Simulation summary

Formula, Space group, Case, Theory, Remark, Result
CsCl-type RuSi, "Pm-3m, #221", isolated Cr impurity, r²SCAN, it replaces Si, ΔH_soln (at solute saturation) 0.01 eV; volume change 1.2 Å³ per solute atom; magnetic moment m of the solute 2.6 Bohr magnetons
SrNi₄Sn₂, "I4/mcm, #140", isolated Rh impurity, r²SCAN, it replaces Ni, ΔH_soln (at solute saturation) 0.35 eV; volume change 4.4 Å³ per solute atom
C40 TaSi₂, "P6₂22, #180", isolated Sr impurity, r²SCAN, it replaces Ta, ΔH_soln (at solute saturation) 5.19 eV; volume change 16.8 Å³ per solute atom; strongest solute–vacancy binding energy among neighboring sites 1.36 eV
Ba₂Ir₃O₉, "I23, #197", isolated Zn impurity, r²SCAN, it replaces Ir, ΔH_soln (at solute saturation) 1.60 eV; volume change 0.4 Å³ per solute atom
NiPtSi₂, "P2₁/m, #11", dilute B_Si center, r²SCAN, -, ΔH_soln (at solute saturation) 1.09 eV; volume change -6.6 Å³ per solute atom
ordered TiGe₀.₇₅Si₀.₂₅, "P2₁/m, #11", dilute B_Si center, r²SCAN, -, ΔH_soln (at solute saturation) 1.42 eV; volume change -8.2 Å³ per solute atom
CsCl-type FeCo, -, isolated Bi impurity, r²SCAN, it replaces Fe, ΔH_soln (at solute saturation) 2.57 eV; volume change 12.4 Å³ per solute atom
Fe₂MnAl, "I4mm, #107", isolated Ba impurity, r²SCAN, it replaces Al, ΔH_soln (at solute saturation) 5.21 eV; volume change 20.9 Å³ per solute atom
CePd₂Si₂, "I4/mmm, #139", isolated La impurity, r²SCAN, it replaces Ce, ΔH_soln (at solute saturation) 0.01 eV; volume change 2.5 Å³ per solute atom
NiBi, "Cmcm, #63", isolated Si impurity, r²SCAN, it replaces Bi, ΔH_soln (at solute saturation) 1.38 eV; volume change -4.7 Å³ per solute atom
Ga₂Ti₇O₆, "C2/m, #12", isolated V impurity, r²SCAN, it replaces Ti, ΔH_soln (at solute saturation) 0.24 eV; volume change -0.5 Å³ per solute atom; magnetic moment m of the solute 1.6 Bohr magnetons
TiAl₃, "I4/mmm, #139", isolated Zr impurity, r²SCAN, it replaces Ti, ΔH_soln (at solute saturation) 0.19 eV; volume change 7.2 Å³ per solute atom
ordered InSb₀.₇₅As₀.₂₅, "P-43m, #215", isolated Cu impurity, r²SCAN+rVV10, it replaces In, ΔH_soln (at solute saturation) 1.12 eV; volume change -24.3 Å³ per solute atom
MnCu7, Fm-3m, dilute Al solute, r²SCAN, it replaces Mn, ΔH_soln (at solute saturation) -0.20 eV; volume change -1.0 Å³ per solute atom
NiRhP, "P4/nmm, #129", isolated Cr impurity, r²SCAN, it replaces Rh, ΔH_soln (at solute saturation) 0.68 eV; volume change 1.4 Å³ per solute atom; magnetic moment m of the solute 2.8 Bohr magnetons
Hf₂Ga, "I4/mcm, #140", isolated Cr impurity, r²SCAN, it replaces Ga, ΔH_soln (at solute saturation) 0.68 eV; volume change 0.1 Å³ per solute atom; magnetic moment m of the solute 2.8 Bohr magnetons
TiSi, "Cmcm, #63", isolated Ga impurity, r²SCAN, it replaces Si, ΔH_soln (at solute saturation) 0.11 eV; volume change 2.8 Å³ per solute atom
orthorhombic MnCoGe, -, isolated Zr impurity, r²SCAN, it replaces Mn, ΔH_soln (at solute saturation) 0.74 eV; volume change 9.6 Å³ per solute atom
YMoC₂, "Pnma, #62", isolated Cu impurity, r²SCAN, it replaces C, ΔH_soln (at solute saturation) 1.53 eV; volume change 8.9 Å³ per solute atom
V12Al3C8, P63/mcm, dilute Ag solute, r²SCAN, it replaces Al, ΔH_soln (at solute saturation) 0.65 eV; volume change 3.1 Å³ per solute atom
Y₄C₅, "Pbam, #55", dilute O_C center, r²SCAN, -, ΔH_soln (at solute saturation) 0.97 eV; volume change -7.3 Å³ per solute atom
SrPtGe, "P2₁3, #198", isolated S impurity, r²SCAN, it replaces Ge, ΔH_soln (at solute saturation) 2.11 eV; volume change -7.8 Å³ per solute atom
BaIr₂Si₂, "P2₁/c, #14", isolated Hf impurity, r²SCAN, it replaces Si, ΔH_soln (at solute saturation) 1.58 eV; volume change 15.9 Å³ per solute atom
Ta₅N₆, "P6₃/mcm, #193", dilute Nb_Ta center, r²SCAN, -, ΔH_soln (at solute saturation) -0.08 eV; volume change 0.2 Å³ per solute atom